At the DFT-r2SCAN level, GdY₂Mg₃ZnTl₂ (space group Amm2, no. 38) shows a nearest neighbours (Mg–Zn) of 2.87 Å, a nearest neighbours (Mg–Tl) of 2.93 Å, a nearest neighbours (Y–Zn) of 3.10 Å and a nearest neighbours (Gd–Zn) of 3.11 Å. According to r2SCAN+rVV10, ZnScInSe3 (space group Cmcm) has a nearest neighbours (Zn–Se) of 2.41 Å, a nearest neighbours (Sc–Se) of 2.73 Å and a nearest neighbours (In–Se) of 3.26 Å. According to r2SCAN+U, NaMnAlF₆ (space group P-31c, no. 163) has a nearest neighbours (Al–F) of 1.82 Å, a nearest neighbours (Mn–F) of 2.15 Å and a nearest neighbours (Na–F) of 2.22 Å. At the DFT-r2SCAN level, LiDyZrS₄ (space group Imma, no. 74) shows a nearest neighbours (Li–S) of 2.44 Å, a nearest neighbours (Zr–S) of 2.56 Å and a nearest neighbours (Dy–S) of 2.71 Å. According to r2SCAN+rVV10, Ca₂Ni (space group C2/m, no. 12) has a nearest neighbours (Ni–Ni) of 2.31 Å and a nearest neighbours (Ca–Ni) of 2.88 Å. At the DFT-r2SCAN level, BaCu2Al9 (space group I41/amd) shows a nearest neighbours (Cu–Al) of 2.60 Å and a nearest neighbours (Ba–Al) of 3.42 Å. According to DFT-r2SCAN, Sc₄NbRu₅ (space group P4/mmm, no. 123) has a nearest neighbours (Nb–Ru) of 2.70 Å and a nearest neighbours (Sc–Ru) of 2.72 Å. According to DFT-r2SCAN, Sr₂Pt₂In₃Sn (space group Cm, no. 8) has a nearest neighbours (Pt–Sn) of 2.76 Å, a nearest neighbours (Pt–In) of 2.78 Å and a nearest neighbours (Sr–Pt) of 3.15 Å. According to DFT-r2SCAN, Hf₃Ru₄Al (space group R-3m, no. 166) has a nearest neighbours (Hf–Ru) of 2.65 Å and a nearest neighbours (Ru–Al) of 2.73 Å. According to DFT-r2SCAN, Mg8PtIn2 (space group Immm) has a nearest neighbours (Mg–Pt) of 2.61 Å, a nearest neighbours (Mg–In) of 2.97 Å and a nearest neighbours (Mg–Mg) of 3.03 Å. According to DFT-r2SCAN, Hf3Co6Si2 (space group Im-3m) has a nearest neighbours (Co–Si) of 2.35 Å and a nearest neighbours (Hf–Co) of 2.63 Å. According to DFT-r2SCAN, MgAu₄Zn₂ (space group I4/mmm, no. 139) has a nearest neighbours (Au–Zn) of 2.73 Å and a nearest neighbours (Mg–Au) of 2.73 Å. According to r2SCAN+rVV10, Li₂TeCl₆ (space group P-31m, no. 162) has a nearest neighbours (Li–Cl) of 2.56 Å and a nearest neighbours (Te–Cl) of 2.56 Å. According to r2SCAN+rVV10, In5Te6 (space group C2/m) has a nearest neighbours (In–Te) of 2.98 Å. According to DFT-r2SCAN, Rb₂PaNp₃O₁₂ (space group P1, no. 1) has a nearest neighbours (Np–O) of 1.93 Å, a nearest neighbours (Pa–O) of 2.10 Å and a nearest neighbours (Rb–O) of 2.94 Å. At the DFT-r2SCAN level, LaY2Co2 (space group C2/c) shows a nearest neighbours (Co–Co) of 2.22 Å, a nearest neighbours (Y–Co) of 2.78 Å and a nearest neighbours (La–Co) of 2.80 Å. According to DFT-r2SCAN, PtAuAl₂ (space group P4mm, no. 99) has a nearest neighbours (Pt–Al) of 2.52 Å and a nearest neighbours (Au–Al) of 2.61 Å. According to r2SCAN+rVV10, BiCrTe₂ (space group R-3m, no. 166) has a nearest neighbours (Cr–Te) of 2.69 Å and a nearest neighbours (Bi–Te) of 3.10 Å. At the DFT-r2SCAN level, PdAu₂Ga₈ (space group C2/m, no. 12) shows a nearest neighbours (Ga–Ga) of 2.52 Å, a nearest neighbours (Pd–Ga) of 2.53 Å and a nearest neighbours (Au–Ga) of 2.63 Å. At the DFT-r2SCAN level, Ba₁₂Ag₆Ga (space group Im-3, no. 204) shows a nearest neighbours (Ag–Ag) of 2.82 Å, a nearest neighbours (Ba–Ag) of 3.33 Å and a nearest neighbours (Ba–Ga) of 4.03 Å. At the DFT-r2SCAN level, YMg2Pt9 (space group R-3m) shows a nearest neighbours (Pt–Pt) of 2.60 Å, a nearest neighbours (Mg–Pt) of 3.04 Å and a nearest neighbours (Y–Pt) of 3.05 Å. At the r2SCAN+U level, LiSr3FeO6 (space group R-3c) shows a nearest neighbours (Fe–O) of 1.88 Å, a nearest neighbours (Li–O) of 2.21 Å and a nearest neighbours (Sr–O) of 2.50 Å. According to DFT-r2SCAN, Ca₂Ag₅Al₅ (space group Pmmm, no. 47) has a nearest neighbours (Ag–Al) of 2.68 Å and a nearest neighbours (Ca–Ag) of 3.08 Å. According to r2SCAN+rVV10, C₁₄H₁₃BrCl₂N₂O₂PtS (space group P-1, no. 2) has a nearest neighbours (Pt–Cl) of 2.31 Å.